DFT results

monoclinic NiCs5O4 in P21/c; r2SCAN+U (remark: the magnetic order is undecided); largest atomic moment: 1.82 μB; magnetisation: 0.12 T; lead of parallel spins over the best other order: 0.0 meV per magnetic atom
orthorhombic TiTl4O4 in Pnma; r2SCAN+rVV10; density: 7.43 g/cm³; cohesive energy: 4.44 eV/atom
cubic ZnAg2Li in Fm-3m, spin-orbit: if heavy; r2SCAN; phonon-limited resistivity at 300 K along the best direction in r2SCAN, with any correction for spin-orbit coupling: 5.59 μΩ cm; ratio of the highest to the lowest resistivity by direction in r2SCAN, with any correction for spin-orbit coupling: 1.00; phonon-limited resistivity at 77 K by Ziman's formula in r2SCAN, with any correction for spin-orbit coupling: 1.09 μΩ cm; rise of the phonon-limited resistivity with temperature at 300 K in r2SCAN, with any correction for spin-orbit coupling: 0.355 % per K; Drude lifetime of the electrons at 300 K: 11.3 fs; plasma energy in r2SCAN: 8.81 eV
orthorhombic Be7ZnCd2Te10 in Pmm2; r2SCAN+rVV10; volume: 25.1 Å³ per atom
monoclinic Cs2BrCl5 in P21/m, (0 1 1) surface; r2SCAN; surface energy: 0.11 J/m²
ZnBeMn2Ga4Mo3O16 in P3m1, temperature: 300; r2SCAN; share of the heat-carrying phonons' scattering that is by four-phonon collisions at 300 K by the Boltzmann equation in r2SCAN: 3.6 %; free path beyond which half of the heat is carried at 300 K by the Boltzmann equation in r2SCAN: 104.1 nm
tetragonal MgTb4As4Te in I-4; r2SCAN; density: 7.16 g/cm³; energy above competing phases: 52 meV/atom; states at Fermi level: 0.05 per eV per atom
trigonal AlBi2Te3 in P-3m1; r2SCAN+D4; bulk modulus: 23 GPa
monoclinic Al2GaCa3KGe3O14 in Cm, gap: G0W0; G₀W₀@r2SCAN; computed least direct gap by G0W0, before the exciton: 6.15 eV
orthorhombic Ti6ZnN4 in Cmcm; r2SCAN; phonon-limited resistivity at 300 K along the best direction in r2SCAN: 44.65 μΩ cm
tetragonal Al5Cu2Mn4CrSi6 in P4mm; Meep, on r2SCAN; wire-grid extinction ratio at 365 nm: 51.0 dB; wire-grid transmittance at 365 nm: 60 %
cubic PbMg2 in Fm-3m, temperature: 300; Boltzmann equation in PET-MAD, on a structure that the potential relaxed and DFT didn't; mean lattice thermal conductivity at 300 K by the Boltzmann equation in a learned potential: 6.38 W/(m K); lattice thermal conductivity in its best direction at 300 K by the Boltzmann equation in a learned potential: 6.38 W/(m K); lattice thermal conductivity in its worst direction at 300 K by the Boltzmann equation in a learned potential: 6.38 W/(m K); ratio of the best direction's lattice thermal conductivity to the worst's at 300 K by the Boltzmann equation in a learned potential: 1.00; mean lattice thermal conductivity with one isotope of each element at 300 K by the Boltzmann equation in a learned potential: 6.56 W/(m K); mean width of the phonons, as a share of their frequency, at 300 K by the Boltzmann equation in a learned potential: 1.25 %
osarsite (OsAsS) in P21/c, (0 0 1) surface; r2SCAN; surface energy: 1.45 J/m²
orthorhombic Ga2MoNbHf in Cmmm, spin-orbit: if heavy; the bands' velocities (r2SCAN, with PBEsol's spin-orbit correction); plasma energy in r2SCAN, with any correction for spin-orbit coupling: 3.39 eV
rhombohedral CrB2 in R-3m; PBEsol; density: 5.32 g/cm³; energy above competing phases: -4 meV/atom; states at Fermi level: 0.40 per eV per atom; vs experimental value: CrB2 (P6/mmm): density = 5.22 g/cm³ (pycnometry)
rhombohedral SnHfS3 in R-3; Meep, on r2SCAN with the gap of HSE06; wire-grid extinction ratio at 193 nm: 26.4 dB; wire-grid transmittance at 193 nm: 28 %